[DFT-r2SCAN] CsCl-type CaTe, at 1.5 gigapascals: ρ = 4.781 g/cc, nearest-neighbor distance averaged over all atoms = 3.357 Å, minimum pair distance r_min around Ca sites = 3.357 Å [lab value: CaTe (B1, Fm-3m) at ambient pressure: density 4.33 g/cm³]
[r²SCAN+SOC] In2AlGaS4 (Cm): average volume per atom = 24 Å3/atom
[DFT-r2SCAN] orthorhombic WOCl3 (#63): near-Fermi-level density of states (DOS, window half-width ≈ 0.4 eV) = 0.576 states/eV per atom
[rSCAN] hexagonal W-Cu compound WCu2 (#191): average volume per atom = 13 Å3/atom
[WC] orthorhombic Ag-Cu-Zn compound AgCuZn2 (#25): near-Fermi-level density of states (DOS, window half-width ≈ 0.2 eV) = 0.259 states/eV per atom, Fermi-surface average of vF = 11.82 10⁵ m/s
[PET-OMat-S (machine-learned potential)] orthorhombic Ta-Pd-Au compound Ta4Pd5Au (#65): arithmetic mean of the Voigt and Reuss shear moduli = 64.02 GPa, aggregate Young's modulus Y (VRH) = 171.8 GPa, ν (Hill average) = 0.341, polycrystalline longitudinal sound velocity = 4.250 km s⁻¹, polycrystalline transverse sound velocity = 2.086 km s⁻¹, θD from the mean sound velocity = 274.5 K
[r²SCAN+D3(BJ)] TaS2IBr (P-1): ρ = 5.659 g/cc, nearest-neighbor distance averaged over all atoms = 2.439 Å, a = 6.591 Å, b-axis length = 6.785 Å, lattice parameter c = 7.682 Å, mean distance d_avg of the 9 nearest atoms from the Ta site = 2.683 Å
[PET-MAD-S 1.6 (machine-learned potential)] rhombohedral ordered Ba0.5Sr0.5Te (#160): lowest ω_opt(Γ) (< 0 if imaginary) = 75.06 cm^-1, orientation-averaged phonon thermal conductivity at 300 K = 3.496 W/m-K, in-plane (⊥ c) lattice thermal conductivity at 300 K = 3.233 W/m-K, κph ∥ c at 300 K = 4.023 W/m-K, directionally averaged lattice thermal conductivity at 300 K without isotope scattering = 3.560 W/m-K